Calculated properties

Compound & Symmetry & Case & Method & Remark & Result & measured \\
\hline
ZrTiS₄Br₄ & No. 5 & - & rVV10 & - & energy of formation -1.3 eV per atom & - \\
ZrSi₂Ge₃ & No. 156 & - & HSE & without LO-TO splitting & top optical phonon 396 cm⁻¹ & - \\
Rb2TlInO4 & P2/m & +2% biaxial strain in the (010) plane & GGA-PBEsol & - & lowest optical phonon at the zone centre (negative if imaginary) 65.74 cm⁻¹; mean electronic relative permittivity 4.683; long-wavelength refractive index (mean over directions) 2.164 & - \\
MnPtO4 & I41md & - & SevenNet-l3i5 (machine-learned potential) & not the ground state & elastic constant C11 331.2 GPa; elastic constant C12 19.93 GPa; elastic constant C13 115.5 GPa; elastic constant C33 337.9 GPa; elastic constant C44 71.66 GPa & - \\
ZnAu₂F₈ & No. 12 & - & BEEF-vdW & doubtful & hole mass (harmonic mean over directions) 4.344 m_e & - \\
La₅TiAl₂C₂ & No. 139 & - & PET-MAD-S 1.6 (machine-learned potential) & - & energy of formation -0.3 eV per atom & - \\
BeZn2Se3 & Imm2 & on the lattice of BeZn2S3 & r²SCAN & - & mean distance to the nearest neighbour 2.191 Å; mean distance from the Se site to its 4 nearest neighbours 2.262 Å & - \\
ZnSnP₂ & No. 115 & (001)-plane biaxial strain: +2% & HSE & - & calculated band gap 1.2 eV & ZnSnP2 (chalcopyrite, I-42d): band gap 1.45 eV (300 K, direct, undoped) \\
InFeBr6 & P-1 & - & r²SCAN & doubtful: the result may have an error that comes from the set-up or the analysis & largest spin moment on one atom 3.937 μB & - \\
BaGa₂ & No. 141 & - & PET-MAD-S 1.6 (machine-learned potential) & - & lowest optical phonon at the zone centre (negative if imaginary) 68.39 cm⁻¹ & - \\
HfNi₃Zn₄ & No. 139 & fixed HfTi₃Zn₄ cell & r²SCAN & - & mean distance to the nearest neighbour 2.780 Å; mean distance from the Ni site to its 12 nearest neighbours 2.828 Å & - \\
PdRh₂ & No. 139 & - & DFT-LDA & - & density of states within about 0.2 eV of the Fermi level 1.672 states/eV per atom; mean Fermi velocity 3.580 10⁵ m/s; Drude plasma energy (mean over directions) 7.549 eV; Drude plasma energy (in the basal plane) 7.689 eV; Drude plasma energy (along c) 7.260 eV; resistivity times mean free path, ρλ (mean over directions) 3.871 10⁻¹⁶ Ω m² & - \\
In4AlAsP4 & R3m & - & SOGGA & - & mean electron mass 0.06 electron masses & - \\
CaHfN₂ & No. 141 & - & r2SCAN+rVV10 & - & hole mass (harmonic mean over directions) 0.577 m_e & - \\
HfZrSnS₆ & No. 8 & (001)-plane biaxial strain: -1% & GLLB-SC & - & calculated band gap 1.7 eV & - \\
KSnFI2 & P21/m & - & SevenNet-l3i5+D3(BJ) (machine-learned potential) & doubtful: it relaxed to a cell whose proportions differ from the given one's by over 8% & volume 32 Å³ per atom & - \\